With HSE06 on r2SCAN geometries, we obtain for an O atom (bonded to 1 In, 1 Ga and 2 Zn; 3.75 Å from the defect) at an O vacancy (charge 0; the missing O was bonded to 2 In and 1 Zn; nearest metals In at 1.7 Å, In at 1.9 Å, Zn at 2.0 Å, Zn at 2.9 Å and Ga at 3.6 Å) in amorphous In-Ga-Zn-O (In:Ga:Zn = 2:1:2) (remark: such values missed their lab check; a learned potential made the glass) an electric quadrupole coupling constant C_Q of the O-17 nucleus of -1.42 MHz.
With HSE06 ΔSCF on r2SCAN+rVV10 geometries, we obtain for a surface In atom (bonded to 3 P, and to O of the adsorbate; 0.3 Å below the adsorbate-free surface's top heavy atom) beside reacted RuO4 (split into O3Ru (on In and P) and O (on In and P)) on pristine InP (110) facet (areal coverage of 0.68 per square nanometer) (remark: its lab check passed, but had no case like this; other products may be lower) an In 3d5/2 binding energy shift relative to the substrate peak of -0.14 eV.
With hybrid DFT (HSE06), we obtain for Hf on Al's site next to Zn on Al's site in α-Al2O3 (R-3c) (charge -1, spin 1/2, about C1 symmetry, nucleus: Al with 6 O at 1.78 to 2.01 Å, 3.63 Å from the atom with the most spin) (remark: the isotropic part lacks core polarization) a ²⁷Al Fermi contact coupling A_iso of 33.4 MHz and a ²⁷Al dipolar hyperfine coupling b (A∥ = a_iso + 2b) of 1.33 MHz.
Calculations on the etch step CHF3(g) → CF2 (near the surface, with no covalent bond to it) + F (on 2 Zr) + H (on 1 O) (CHF3 breaking its C-F bond) on bare (001) surface of monoclinic ZrO2 (lateral cell area of 1.07 nm²) with transition-state theory on ωB97M-V//r2SCAN+rVV10 (remark: not checked against measurements; other bonds change too; the surface is metastable, as it has a lower form) yield a log10 of the rate per empty site in s⁻¹ for gas-phase reactant at 1 Torr crossing the barrier at 25 °C of 0.2, a log10 of the rate per empty site in s⁻¹ for gas-phase reactant at 1 Torr crossing the barrier at 250 °C of 0.8, a log10 of the rate per empty site in s⁻¹ for gas-phase reactant at 1 Torr crossing the barrier at 600 °C of 1.4, a lg(k/s⁻¹) at 25 °C, reactant already adsorbed of 1.2, a lg(k/s⁻¹) at 250 °C, reactant already adsorbed of 6.0 and a lg(k/s⁻¹) at 600 °C, reactant already adsorbed of 8.7.
With rev-vdW-DF2, we obtain for adsorbed SiH3Cl on tetragonal MoSi2(112) (Si termination, 5.6 I/nm² preadsorbed) (simulation cell of 1.24 nm² in the surface plane) (remark: the surface itself rearranges) a r(Si–H) within the adsorbate of 1.49 Å and a r(Si–Cl) within the adsorbate of 2.07 Å.
Calculations on the carbon–vacancy complex (C_{O}–V_{O}) in β-Ga2O3 (C2/m, #12) (on O bonded to 3 Ga at 1.91 Å on average and O bonded to 4 Ga at 2.01 Å on average, magnetization 0 μB per cell at charge +2 and 1 μB per cell at charge +1, not the lowest-energy form at charge +2) with DD-r2SCAN (remark: one charge is never the lowest (negative U)) yield an E(2+/+) - E_VBM of 2.38 eV and an E_CBM - E(2+/+) of 3.16 eV.
Calculations on the reaction In-O + NH3 → In-NH2 + H-O of one molecule with one In-O bond in amorphous InGaZnO4 (lowest found in a search over such bonds) with PBE0-D3(BJ) on r2SCAN+rVV10 geometries (remark: barely checked against measurements; a learned potential made the glass; probably about 0.2 eV too low, to judge by coupled cluster on molecules; the search is unsure in glasses with a metal) yield an ETS (vs. free gas + empty glass) of 0.61 eV.
With r2SCAN+rVV10//rev-vdW-DF2, we obtain for the reaction Zr(MeCp)(CH3)* → Zr(CH3)* + (MeCp)* on Al-terminated D023-ZrAl3(110) (remark: this method puts whole depositions too far uphill) a ΔrE for separately adsorbed species of 1.62 eV.